[r2SCAN-D4//ωB97X-D3(BJ)] gaseous 1,3,5-C6H3F3, name: 1,3,5-trifluorobenzene (remark: this method's mean absolute error is over its lab check's limit): vertical ionization energy = 9.55 eV
[PBE0-D3(BJ)//ωB97X-D3(BJ)] gaseous LiI, name: lithium iodide (remark: not checked against measurements): vertical ionization energy = 8.44 eV, adiabatic ionization energy = 8.24 eV, vertical electron affinity = 0.77 eV, adiabatic electron affinity = 0.84 eV, anion vertical detachment energy = 0.86 eV
[ωB97M-V//ωB97X-D3(BJ)] gaseous SiMe2(SMe), name: (methanethiolato)dimethylsilicon (remark: not checked against measurements): vertical ionization energy = 6.98 eV, adiabatic ionization energy = 5.90 eV, vertical electron affinity = 0.64 eV, adiabatic electron affinity = 1.38 eV, anion vertical detachment energy = 2.04 eV
[r2SCAN-D4//ωB97X-D3(BJ)] gaseous GaH2I, name: dihydridoiodogallium (remark: this method's mean absolute error is over its lab check's limit): vertical ionization energy = 9.45 eV
[ωB97M-V//ωB97X-D3(BJ)] gaseous WEtCl5, name: pentachloro(ethyl)tungsten (remark: not checked against measurements): vertical ionization energy = 9.96 eV, adiabatic ionization energy (the cation is rearranged) = 7.11 eV, vertical electron affinity = 3.65 eV
[PBE0-D3(BJ)//ωB97X-D3(BJ)] gaseous GeH2, name: germylene: vertical ionization energy = 9.42 eV
[PBE0-D3(BJ)//ωB97X-D3(BJ)] gaseous MoCp(NO), name: (cyclopentadienyl)(nitrosyl)molybdenum (remark: not checked against measurements; a ground state's spin is unsure): vertical ionization energy = 6.63 eV, adiabatic ionization energy = 6.41 eV, vertical electron affinity = 1.07 eV, adiabatic electron affinity = 1.29 eV
[B2GP-PLYP-D3(BJ)//ωB97X-D3(BJ)] gaseous HfF4(thf), name: tetrafluoro(tetrahydrofuran)hafnium (remark: not checked against measurements): vertical ionization energy = 11.33 eV, adiabatic ionization energy (the cation is in loosely held pieces) = 10.18 eV
[PBE0-D3(BJ)//ωB97X-D3(BJ)] gaseous Sb(vinyl), name: vinylantimony (remark: not checked against measurements): vertical ionization energy = 7.88 eV, adiabatic ionization energy = 7.85 eV, vertical electron affinity = 1.11 eV, adiabatic electron affinity = 1.17 eV, anion vertical detachment energy = 1.17 eV
[r2SCAN-D4//ωB97X-D3(BJ)] gaseous WCp(CO)2, name: dicarbonyl(cyclopentadienyl)tungsten (remark: not checked against measurements; a ground state's spin is unsure): vertical ionization energy = 7.25 eV, adiabatic ionization energy = 6.96 eV, vertical electron affinity = 1.57 eV, adiabatic electron affinity = 1.81 eV, anion vertical detachment energy = 1.91 eV
[PBE0-D3(BJ)//ωB97X-D3(BJ)] gaseous NbCl3, name: niobium trichloride (remark: not checked against measurements): vertical ionization energy = 8.25 eV, adiabatic ionization energy = 8.01 eV, vertical electron affinity = 1.84 eV, adiabatic electron affinity = 2.11 eV, anion vertical detachment energy = 2.44 eV
[CCSD(T)//ωB97X-D3(BJ)] gaseous RhOI, name: iodooxorhodium (remark: not checked against measurements): vertical ionization energy = 9.18 eV, adiabatic electron affinity = 2.93 eV
[r2SCAN-D4//ωB97X-D3(BJ)] gaseous HfBr3, name: hafnium tribromide (remark: not checked against measurements): vertical ionization energy = 7.85 eV, adiabatic ionization energy = 7.57 eV, vertical electron affinity = 1.12 eV, adiabatic electron affinity = 1.21 eV, anion vertical detachment energy = 1.32 eV
[B2GP-PLYP-D3(BJ)//ωB97X-D3(BJ)] gaseous AuMe(C2H4), name: (ethylene)(methyl)gold (remark: not checked against measurements): vertical ionization energy = 8.84 eV, adiabatic ionization energy = 8.61 eV, adiabatic electron affinity = 0.08 eV, anion vertical detachment energy = 1.24 eV
[ωB97M-V//ωB97X-D3(BJ)] gaseous MoBr(CO)2, name: bromodicarbonylmolybdenum (remark: not checked against measurements; a ground state's spin is unsure): vertical ionization energy = 8.40 eV, adiabatic ionization energy = 7.76 eV, vertical electron affinity = 1.98 eV, adiabatic electron affinity = 2.33 eV
[r2SCAN-D4//ωB97X-D3(BJ)] gaseous SnCl(NMe2)2, name: chlorobis(dimethylamido)tin (remark: not checked against measurements): vertical ionization energy = 7.09 eV, vertical electron affinity = 1.79 eV, adiabatic electron affinity = 2.47 eV, anion vertical detachment energy = 2.77 eV